formula  system  method  remark  segregation energy from the same sort of site in bulk CoSi$_{2}$ (negative if bound) at the most stable site [eV]
B substituting for Si at the Σ11 (113)[1-10] symmetric tilt grain boundary in fluorite CoSi2  1.07 solute atoms per nm²  RPBE  not checked against measurements  -1.06